Computed values

When the reaction RhCp(CO)2* + H* → Rh(CO)2* + CpH* on Rh(211) precovered with 11.2 H per nm² (1.78 nm² cell) is calculated with harmonic transition-state theory on optB88-vdW//rev-vdW-DF2 (remark: the same calculation in rev-vdW-DF2 missed its lab check on clean surfaces' barriers; an adsorbate's ring lies on the surface, and has nearly left its metal; the barrier may be too low, as DFT didn't follow the whole path; DFT didn't follow the whole path; may be too fast, as any rise to the separated fragments isn't counted), the base-10 logarithm of the per-site forward rate constant in s⁻¹ at 200 °C and unit coverages is 4.8, the base-10 logarithm of the per-site forward rate constant in s⁻¹ at 300 °C and unit coverages is 6.3 and the base-10 logarithm of the per-site forward rate constant in s⁻¹ at 400 °C and unit coverages is 7.3. We ran harmonic transition-state theory on optB88-vdW//rev-vdW-DF2 on the elementary step CH3CH(CH3)OH* → CH3CH(CH2)OH* + H* on CO-covered Ru(0001) with 9.8 preadsorbed CO per nm² (in-plane cell area 1.02 nm²) (remark: the same calculation in rev-vdW-DF2 missed its lab check on clean surfaces' barriers; may be too fast, as any rise to the separated fragments isn't counted) and found that its log10 of the forward rate constant in s⁻¹ at 200 °C is 1.4, its log10 of the forward rate constant in s⁻¹ at 300 °C is 3.3 and its log10 of the forward rate constant in s⁻¹ at 400 °C is 4.6. When the elementary step *Ti(CH3)Cl3 → *Ti(CH3)Cl2 + *Cl on Si-terminated C54-TiSi2(111) in the presence of 8.8 preadsorbed CH3 per nm² (in-plane cell area 1.36 nm²) is calculated with harmonic transition-state theory on r²SCAN+rVV10//rev-vdW-DF2 (remark: the same calculation in rev-vdW-DF2 missed its lab check on clean surfaces' barriers; the surface itself rearranges; an adsorbed state may be short-lived; it may split as it lands; the barrier may be too high, as the path starts above the reactants' lowest state; the layer rearranges into a higher form than its reference, and a lower one may exist; may include a further rebuilding of the surface; may be too fast, as any rise to the separated fragments isn't counted), the log10 of the forward rate constant in s⁻¹ at 200 °C is -10.4, the log10 of the forward rate constant in s⁻¹ at 300 °C is -6.7 and the log10 of the forward rate constant in s⁻¹ at 400 °C is -4.0. When the reaction Al(N(CH3)2)2(iPr-amd)* → Al(N(CH3)2)2* + iPr-amd* on Al/Cu-terminated η2-CuAl(001) (axes b < c < a) (iPr-amd: N,N'-diisopropylacetamidinate) is calculated with harmonic transition-state theory on rev-vdW-DF2 (remark: this method missed its lab check on barriers; DFT didn't follow the whole path), the log10 of the forward rate constant in s⁻¹ at 200 °C is -1.3, the log10 of the forward rate constant in s⁻¹ at 300 °C is 1.0, the log10 of the forward rate constant in s⁻¹ at 400 °C is 2.6, the log10(k_rev/s⁻¹) at 300 °C, per site at unit coverages is -5.6 and the log10 of the probability of reaction per surface impingement from the gas at 300 °C is -0.1. We ran harmonic transition-state theory on RPBE//rev-vdW-DF2 on the elementary step MoOCl3* → MoOCl2* + Cl* on NH-covered Mo(110) with 10.7 preadsorbed NH per nm² (in-plane cell area 1.12 nm²) (remark: the layer rearranges into a higher form than its reference, and a lower one may exist; it may split as it lands; may be too fast, as any rise to the separated fragments isn't counted) and found that its log10 of the forward rate constant in s⁻¹ at 200 °C is 9.5, its log10 of the forward rate constant in s⁻¹ at 300 °C is 10.0 and its log10 of the forward rate constant in s⁻¹ at 400 °C is 10.4. When *CH3CH2CH2CH2 → *CH3CH2CH2CH + *H on Ni2Al3(10-11) (Al-terminated) is calculated with harmonic transition-state theory on r²SCAN+rVV10//rev-vdW-DF2 (remark: the same calculation in rev-vdW-DF2 missed its lab check on barriers), the log10 of the forward rate constant in s⁻¹ at 200 °C is -1.4, the log10 of the forward rate constant in s⁻¹ at 300 °C is 1.1, the log10 of the forward rate constant in s⁻¹ at 400 °C is 2.9 and the log10(k_rev/s⁻¹) at 300 °C, per site at unit coverages is 0.4. When the reaction Ni(EtCp)2* → Ni(EtCp)* + (EtCp)* on Ni/Si-terminated NiSi(111) precovered with 3.9 CH3 per nm² (in-plane cell area 1.54 nm²) is calculated with harmonic transition-state theory on optB88-vdW//rev-vdW-DF2 (remark: the same calculation in rev-vdW-DF2 missed its lab check on clean surfaces' barriers; a lower path may have been missed; DFT didn't follow the whole path; may be too fast, as any rise to the separated fragments isn't counted), the log10 of the forward rate constant in s⁻¹ at 200 °C is 0.4, the log10 of the forward rate constant in s⁻¹ at 300 °C is 2.6 and the log10 of the forward rate constant in s⁻¹ at 400 °C is 4.1. When the reaction Ru(C6H6)(chd)* → Ru(cyclo[CH2CHCHCHCHCH])(C6H6)* + H* on Al-terminated RuAl(100) precovered with 14.9 Al per nm² (1.61 nm² cell, chd: 1,3-cyclohexadiene) is calculated with harmonic transition-state theory on rev-vdW-DF2 (remark: this method missed its lab check on clean surfaces' barriers; the barrier may be too high, as the path starts above the reactants' lowest state; the layer is metastable; the barrier may be too low, as DFT didn't follow the whole path; may be too fast, as any rise to the separated fragments isn't counted), the log10 of the forward rate constant in s⁻¹ at 200 °C is 4.2, the log10 of the forward rate constant in s⁻¹ at 300 °C is 5.4, the log10 of the forward rate constant in s⁻¹ at 400 °C is 6.4 and the log10 of the probability of reaction per surface impingement from the gas at 300 °C is -4.8. When CH2CH(a) → C2H2(a) + H(a) on the Ir(100) facet is calculated with harmonic transition-state theory on rev-vdW-DF2 (remark: this method missed its lab check on barriers), the log10 of the forward rate constant in s⁻¹ at 200 °C is 10.6, the log10 of the forward rate constant in s⁻¹ at 300 °C is 11.0, the log10 of the forward rate constant in s⁻¹ at 400 °C is 11.4 and the log10(k_rev/s⁻¹) at 300 °C, per site at unit coverages is 4.0. When AlCl3(ad) → AlCl2(ad) + Cl(ad) on Al/Ni-terminated NiAl(110) precovered with 22.4 × 10¹⁴ Ni atoms/cm² (in-plane cell area 0.94 nm²) is calculated with harmonic transition-state theory on RPBE//rev-vdW-DF2 (remark: the surface itself rearranges; the program warned about an electronic state; the layer rearranges into a higher form than its reference, and a lower one may exist; may be too fast, as any rise to the separated fragments isn't counted), the log10 of the forward rate constant in s⁻¹ at 200 °C is 5.3, the log10 of the forward rate constant in s⁻¹ at 300 °C is 6.6 and the log10 of the forward rate constant in s⁻¹ at 400 °C is 7.5. When the reaction Mo(N(CH3)2)3(NH3)* → Mo(HN(CH3)2)(N(CH3)2)2(NH2)* on Mo/N-terminated β-Mo2N(001) is calculated with harmonic transition-state theory on optB88-vdW//rev-vdW-DF2 (remark: the same calculation in rev-vdW-DF2 missed its lab check on barriers; only an estimate, as no saddle converged; further bonds break past the saddle), the log10 of the forward rate constant in s⁻¹ at 200 °C is 2.1, the log10 of the forward rate constant in s⁻¹ at 300 °C is 4.0, the log10 of the forward rate constant in s⁻¹ at 400 °C is 5.3 and the log10(k_rev/s⁻¹) at 300 °C is -0.6. When the reaction HfCp2Cl2* + H* → HfCpCl2* + CpH* on Si-terminated HfSi(210) (axes b < c < a) is calculated with harmonic transition-state theory on RPBE//rev-vdW-DF2 (remark: the path may rise further; a lower path, on which other bonds change too, may exist; only an estimate, as no saddle converged), the base-10 logarithm of the per-site forward rate constant in s⁻¹ at 200 °C and unit coverages is -1.6, the base-10 logarithm of the per-site forward rate constant in s⁻¹ at 300 °C and unit coverages is 0.9, the base-10 logarithm of the per-site forward rate constant in s⁻¹ at 400 °C and unit coverages is 2.7 and the log10(k_rev/s⁻¹) at 300 °C, per site at unit coverages is 1.9. When the reaction Hf(NH2)CpCl2* → Hf(NH2)CpCl* + Cl* on Hf/N-terminated HfN(100) is calculated with harmonic transition-state theory on optB88-vdW//rev-vdW-DF2 (remark: the same calculation in rev-vdW-DF2 missed its lab check on barriers), the log10 of the forward rate constant in s⁻¹ at 200 °C is 9.7, the log10 of the forward rate constant in s⁻¹ at 300 °C is 10.3 and the log10 of the forward rate constant in s⁻¹ at 400 °C is 10.6. We ran harmonic transition-state theory on r²SCAN+rVV10//rev-vdW-DF2 on the dissociation of SiHBr2* into SiBr2* and H* on Si-terminated hexagonal MoSi2(10-11) (remark: the same calculation in rev-vdW-DF2 missed its lab check on barriers; the surface itself rearranges; a bond is so stretched that an adsorbate may be little more than its pieces; no saddle, as the path falls straight to the products) and found that its log10 of the forward rate constant in s⁻¹ at 200 °C is 10.7, its log10 of the forward rate constant in s⁻¹ at 300 °C is 11.0 and its log10 of the forward rate constant in s⁻¹ at 400 °C is 11.2. We ran harmonic transition-state theory on optB88-vdW//rev-vdW-DF2 on the reaction SiCl4* → SiCl3* + Cl* on Si-terminated CoSi2(111) precovered with 0.7 iPr-dad per nm² (1.49 nm² cell, iPr-dad: 1,4-diisopropyl-1,4-diazabutadiene) (remark: the same calculation in rev-vdW-DF2 missed its lab check on clean surfaces' barriers; may be too fast, as any rise to the separated fragments isn't counted) and found that its log10 of the forward rate constant in s⁻¹ at 200 °C is 2.5, its log10 of the forward rate constant in s⁻¹ at 300 °C is 4.3, its log10 of the forward rate constant in s⁻¹ at 400 °C is 5.5 and its common logarithm of the reaction probability per surface collision from the gas phase at 300 °C, layer blocking not included is -5.9.